{"formula": "R-3m Bi(0001) on P63mc BeO(10-10)", "xc": "r2SCAN+rVV10", "remark": "this method failed a lab check: work of separation", "work of separation [J/m²]": 0.32}
{"formula": "MgSe(100) (Fm-3m)/RbHoS2(10-11) (R-3m)", "xc": "r2SCAN+rVV10", "work of separation [J/m²]": 0.38, "shortest distance across [Å]": 2.51, "interface dipole [eV]": 1.32}
{"formula": "Pm-3m YZn(110) on F-43m AlSb(110)", "xc": "r2SCAN+rVV10", "remark": "this method failed a lab check: work of separation", "work of separation [J/m²]": 1.82}
{"formula": "TaIr3(110) (Pm-3m)/Pr2O3(110) (Ia-3)", "xc": "r2SCAN+rVV10", "remark": "this method failed a lab check: work of separation", "work of separation [J/m²]": 2.78}
{"formula": "F-43m BN(110) on R-3m Sb2Te3(0001)", "xc": "r2SCAN+rVV10", "work of separation [J/m²]": 0.35, "shortest distance across [Å]": 3.23, "interface dipole [eV]": 0.23}
{"formula": "Rh(111) on VN(001) (rock salt structure)", "xc": "r2SCAN+rVV10", "work of separation [J/m²]": 2.64, "work of adhesion (at most twice the metal's surface energy) [J/m²]": 2.64, "contact angle [degrees]": 91, "spacing [Å]": 2.02}
{"formula": "BiGaO3(001) (Pcca)/SiSe2(100) (Ibam)", "xc": "r2SCAN+rVV10", "work of separation [J/m²]": 0.18, "shortest distance across [Å]": 2.84, "interface dipole [eV]": 0.32}
{"formula": "Co(0001) on BaWO4(101) (scheelite structure)", "xc": "r2SCAN+rVV10", "remark": "this method failed a lab check: a work of adhesion's change between two substrates", "work of separation [J/m²]": 0.55, "work of adhesion (at most twice the metal's surface energy) [J/m²]": 0.55, "contact angle [degrees]": 142}